First-principles data

## Ga7Na4N6 (space group #156)
DFT (r2SCAN) results
energy of formation: -0.39 eV/atom

## Bi5Ac3Li (space group #193)
r2SCAN+rVV10 results
energy of formation: -0.87 eV/atom

## NaH (space group P63/mmc)
r2SCAN+rVV10 results
energy of formation: -0.26 eV/atom
expt.: NaH (Fm-3m): formation enthalpy -56.28 kJ/mol (298 K)

## ScNb2Al (space group F-43m)
r2SCAN+rVV10 results
energy of formation: -0.11 eV/atom